Q: What does r2SCAN give for an O atom (bonded to 3 In and 1 Ga; 3.53 Å from the defect) at an O vacancy (charge 0; the missing O was bonded to 1 In, 1 Ga and 1 Zn; nearest metals Zn at 1.3 Å, Ga at 2.0 Å, In at 2.4 Å, Ga at 3.2 Å and Ga at 3.5 Å) in a-InGaZnO₄ (cooling rate 270 K/ps) (remark: such values missed their lab check; a learned potential made the glass)?
A: The ¹⁷O NMR quadrupolar coupling parameter C_Q is 2.93 MHz and the asymmetry parameter η of the electric field gradient tensor is 0.65.